Computed values

amorphous As37Ge20Se29.2Te13.8; a learned potential; mass density 4.610 g/cm^3; atom density 33.493 atoms/nm³; MCN 2.803
amorphous Co31Ni26Fe23B20; r2SCAN meta-GGA (remark: a learned potential made the glass); mass density 8.04 g/cm^3
a-(Al2O3)0.5(Nb2O5)0.5; r2SCAN+rVV10 (remark: a learned potential made the glass); mass density 3.97 g/cm^3
a-Si0.67Al0.33O1.076N0.506; a learned potential; mass density 2.706 g/cm^3; atom density 80.875 atoms/nm³; average cation coordination number 4.084